r²SCAN+D3(BJ)-ATM gives trigonal Li1 Lu1 Te2 (space group P-3m1) a volume of 27.1 Å3/atom.
r²SCAN50 predicts that trigonal Al1 As2 Ga3 P2 (space group P3m1) (+0.8% [1-100] uniaxial strain) has a computed Eg^dir of 4.045 eV.
PBEsol predicts that tetragonal Mo5 Nb2 Ta1 (space group I4/mmm) has a frequency of the lowest Γ-point optical mode (negative values denote imaginary frequencies) of 131.2 cm-1.
MACE-MPA-0 (machine-learned potential) predicts that tetragonal Au1 Ni1 Ti2 (space group P4mm) (biaxial ε∥ = +2.4%, (100) plane) has a frequency of the lowest Γ-point optical mode (negative values denote imaginary frequencies) of 105.7 cm-1.
PET-MAD-S 1.6 (machine-learned potential) predicts that alpha′-Ag3In (space group Pm-3m) has a frequency of the lowest Γ-point optical mode (negative values denote imaginary frequencies) of 92.58 cm-1.
r2SCAN predicts that B19 TiPt (space group Pmma) (+3.38% shear strain between [100] and [010]) has a computed band gap Eg of 0.00 eV.
HSE06 predicts that tetragonal Al1 Pd2 Pt1 (space group I4/mcm) has a computed band gap Eg of 0.00 eV.
r2SCAN predicts that orthorhombic Ag3 Cd1 In2 Pd3 Pt3 (space group Cmm2) has a frequency of the lowest Γ-point optical mode (negative values denote imaginary frequencies) of 63.39 cm-1.
r²SCAN+D3(BJ) predicts that tetragonal Br1 Hg1 (space group I4/mmm) has a frequency of the lowest Γ-point optical mode (negative values denote imaginary frequencies) of 35.93 cm-1.
r2SCAN predicts that monoclinic Cd4 Hg2 S3 Te3 (space group Cm) has a lattice parameter along the a axis of 22.79 angstrom, a lattice constant b of 4.410 angstrom, a unit-cell edge length c of 7.210 angstrom, a volumetric mass density of 6.094 g cm⁻³, an average nearest-neighbor distance ⟨dNN⟩ of 2.614 angstrom and a lattice angle β of the conventional cell of 90.01 degrees.
HSE06+D3(BJ) gives BeTe (space group P-3m1) a computed band gap Eg of 2.58 eV. Experimentally, BeTe (zinc blende, F-43m) has a band gap of 2.8 eV (300 K, indirect, optical reflection).
WC predicts that tetragonal Ga1 Mn1 Sn1 (space group I4mm) (at the lattice parameters of MnAlSn) (remark: doubtful: the gap is so narrow that the bands may be crossed or inverted) has a computed band gap Eg of 0.14 eV.
HSE06+BSE predicts that rhombohedral C1 Li1 Lu1 O6 Si1 (space group R3) (remark: doubtful) has a lowest direct exciton binding energy of 1.784 eV, an energy of the lowest optically active exciton of 5.094 eV and an index of refraction at 589 nm (excitons included) of 1.845.
optB86b-vdW gives W2Mo (space group Cmcm) a N(E) within ~0.2 eV of EF of 0.513 states/eV per atom.
HSE06 gives tetragonal Mg2 Zn1 (space group I4/mcm) an enthalpy of formation of -0.05 eV/atom.
LDA+SOC predicts that rhombohedral Cd2 Se1 Te1 (space group R3m) has a computed band gap Eg of 0.00 eV.